compound & case & theory & remark & ¹⁷O C_Q [MHz] \\
\hline
amorphous indium zinc oxide with an atomic In:Zn ratio of 1:5 & O atom (bonded to 1 In and 3 Zn; to 1 In and 4 Zn without the defect; 3.26 Å from the defect) at interstitial H (charge -1; as a hydroxyl; nearest metals Zn at 2.3 Å, Zn at 2.3 Å, Zn at 2.6 Å, In at 2.6 Å and In at 2.6 Å) & LAK on r2SCAN geometries & such values missed their lab check; a learned potential made the glass; metals trap two of the electrons, and in HSE06 such forms are almost never as stable as charge +1 & -2.58 \\
amorphous InGaZnO$_4$ with a low mass density of 5.53 g cm⁻³ & O atom (bonded to 1 In and 2 Ga; 2.90 Å from the defect) at an O vacancy with one H 2.7 Å away (charge -1; as H on metal; the missing O was bonded to 2 In and 1 Zn; the metals nearest to the vacant site are Zn at 1.7 Å, In at 1.7 Å, In at 2.3 Å, Zn at 3.2 Å and In at 3.3 Å) & LAK on r2SCAN geometries & such values missed their lab check; a learned potential made the glass; metals trap two of the electrons, and in HSE06 such forms are almost never as stable as charge +1 & 3.83 \\
amorphous indium gallium oxide with an atomic In:Ga ratio of 2:1 & O atom (bonded to 4 In; 2.58 Å from the defect) at an O vacancy (charge 0; the missing O was bonded to 2 In and 1 Ga; nearest metals In at 1.7 Å, Ga at 1.9 Å, In at 2.4 Å, In at 3.4 Å and In at 3.4 Å) & LAK on r2SCAN geometries & such values missed their lab check; a learned potential made the glass; it may ionize in a larger cell; the sign means little, as η is near 1 & 2.33 \\
a-InGaZnO (In:Ga:Zn = 2:3:1) & O atom (bonded to 1 In and 2 Ga at 1.87 to 2.14 Å), non-defective cell, melt-quench realization 5 & LAK on r2SCAN geometries & such values missed their lab check; a learned potential made the glass & 4.56 \\
a-InGaZnO (In:Ga:Zn = 5:1:3) & O atom (bonded to 2 In and 2 Zn; 3.14 Å from the defect) at an O vacancy (charge 0; the missing O was bonded to 2 In and 2 Zn; nearest metals Zn at 1.6 Å, Zn at 1.7 Å, In at 2.0 Å, In at 2.3 Å and Ga at 3.3 Å) & HSE06 on r2SCAN geometries & such values missed their lab check; a learned potential made the glass; the structure isn't a minimum in HSE06 & 2.51 \\
amorphous indium zinc oxide with an atomic In:Zn ratio of 2:1 & O atom (bonded to 3 In and 1 Zn; 2.97 Å from the defect) at two interstitial H from a split H2 (charge 0; as one H on metal and a hydroxyl; the metals nearest to either H are Zn at 1.8 Å, In at 2.0 Å, Zn at 2.5 Å, In at 2.6 Å and In at 2.6 Å) & LAK on r2SCAN geometries & such values missed their lab check; a learned potential made the glass & -2.14 \\
a-InGaZnO (In:Ga:Zn = 5:1:6) & O atom (bonded to 2 In, 1 Ga and 1 Zn at 1.88 to 2.25 Å), non-defective cell, melt-quench realization 6 & r2SCAN with semicore states & such values missed their lab check; a learned potential made the glass; the sign means little, as η is near 1 & 1.80 \\
amorphous gallium zinc oxide with an atomic Ga:Zn ratio of 2:1 & O atom (bonded to 2 Ga and 1 Zn at 1.82 to 2.06 Å), non-defective cell, melt-quench realization 8 & LAK on r2SCAN geometries & such values missed their lab check; a learned potential made the glass; the sign means little, as η is near 1 & -5.00 \\